r²SCAN gives InSnSeCl (Pmn2_1, #31) a mean electron mass of 0.21 m_e.

HSE06 with spin-orbit coupling where it matters gives CsCaI3 (P6_3/mmc, #194) (carriers: both) a mean electron mass of 0.70 m_e.

r²SCAN gives ordered SbSBr0.5Cl0.5 (Pmn2_1, #31) a mean electron mass of 0.57 m_e.

HSE06 with spin-orbit coupling where it matters gives orthorhombic MgSiN2 (Pna21) (carriers: electrons) a mean electron mass of 0.37 m_e.

r²SCAN predicts that Sn2Te3I4 (P-3m1, #164) has a mean electron mass of 0.31 m_e.

r2SCAN+rVV10 predicts that Y4C2SeI2 (P-3m1, #164) has a mean electron mass of 0.41 m_e.

r²SCAN gives TlPb2SbS4 (Cm) a mean electron mass of 0.40 m_e.

r²SCAN predicts that spinel CdAl2O4 (Fd-3m, #227) has a mean electron mass of 0.34 m_e.

GGA-PBE gives HfSeI2 (C2/m, #12) a mean electron mass of 0.80 m_e.

r2SCAN+rVV10 predicts that alpha-GeSe (Pnma, #62) has a mean electron mass of 0.26 m_e.

r²SCAN gives Li4Pb2Si3O12 (R-3c, #167) a mean electron mass of 0.55 m_e.

r2SCAN+rVV10 predicts that HgIn2Se4 (I-4) has a mean electron mass of 0.12 m_e.